At the r²SCAN level, B substituting for Li in ferroelectric LiTaO3 (remark: this charge state isn't settled) shows a Bader charge of the B atom (defect charge +2) of 2.42 e and a Bader charge of the B atom (defect charge 0) of 1.71 e.
At the r2SCAN+rVV10 level, B substituting for Ge in cristobalite-like GeSe2 in I-42d, No. 122 shows a Bader charge of the B atom (defect charge +1) of 0.96 e and a Bader charge of the B atom (defect charge -1) of 0.86 e.
At the r²SCAN level, B substituting for O in rhombohedral BaTiO3 shows a Bader charge of the B atom (defect charge +5) of 2.37 e, a Bader charge of the B atom (defect charge -2) of -1.11 e and a Bader charge of the B atom (defect charge -3) of -1.24 e.
According to r2SCAN+rVV10, B on Se's site in 2H-WSe2 in P63/mmc has a Bader charge of the B atom (defect charge 0) of -0.48 e and a Bader charge of the B atom (defect charge -1) of -0.48 e.
According to r²SCAN, B on O's site in ZnInGaO4 in R3m (on the 3a site with 3 Ga neighbours at a mean 1.91 Å) has a Bader charge of the B atom (defect charge +5) of 2.42 e and a Bader charge of the B atom (defect charge +3) of 2.40 e.
According to r²SCAN, a B interstitial defect in CuAu-I GaAlAs2 (ordered phase of the alloy) has a Bader charge of the B atom (defect charge +1) of 0.02 e and a Bader charge of the B atom (defect charge -1) of -0.36 e.
According to r²SCAN, a B interstitial defect in HfZrO4 in P-1, No. 2 (ordered phase of the alloy) has a Bader charge of the B atom (defect charge +3) of 2.40 e, a Bader charge of the B atom (defect charge +1) of 1.16 e, a Bader charge of the B atom (defect charge 0) of 0.90 e and a Bader charge of the B atom (defect charge -1) of 0.29 e.
According to r2SCAN+rVV10, a B interstitial defect in zinc-blende GaSb in F-43m, No. 216 (remark: the guest may have taken a host atom's site) has a Bader charge of the B atom (defect charge +1) of -0.34 e.